crystal & symmetry & case & functional & remark & result \\
\hline
SrAuSi3 & No. 107 & point defect N_i (q = 0), (001) biaxial strain ε = +0.75% (indexed on the ordered crystal's axes), 25 atoms per cell & r2SCAN+D3(BJ) & - & density of states within about 0.4 eV of the Fermi level 0.256 states/eV per atom \\
TiPdGe & P31m & neutral Ge vacancy (next to 3 Pd and 6 Ti), 27-atom cell, from the pure elements & PET-OMat-S (machine-learned potential) & - & formation energy 2.6 eV \\
cubic SrTiO3 & Pm-3m & neutral Ti vacancy, 40-atom cell, from the pure elements & PBE & doubtful: it includes the strain energy of another functional's geometry & formation energy 14.4 eV \\
YNbPd & No. 107 & (110) surface plane, 9.1 Å thick & PBE & - & work function 2.7 eV \\